formula	system	method	remark	segregation energy, E_seg, with respect to the most stable bulk site in Ru (negative for attraction) [eV]
Ta diffusion along the coincidence interface of Ru(0001) with N-terminated TiN(111)	16:13 coincidence cell, rotation angle 13.9°, TiN strained by 0.3% and 0.3%	RPBE	the same calculation in r2SCAN missed its lab check; an idealized interface	-1.72
Ta diffusion along the (11-22)[1-100] symmetric tilt grain boundary in hcp Ru	-	r²SCAN	this method missed its lab check	-0.34